Calculated properties

We ran HSE06 on the beryllium-iron pair (Be(i)–Fe(Ga)) in GaN (Q = +2, S = 5/2, point group ~Cs) and found that its net spin on all the Be atoms is 0.02 electrons, its net spin on all the Fe atoms is 4.14 electrons, its net spin on all the Ga atoms is 0.10 electrons and its net spin on all the N atoms is 0.74 electrons.